hexagonal In6Au4K (space group P-6m2); DFT (r2SCAN); N_5d(E_F) of Au in states/(eV·Au atom): 0.071; N_5s(E_F) of In in states/(eV·In atom): 0.10; N_5p(E_F) of In in states/(eV·In atom): 0.33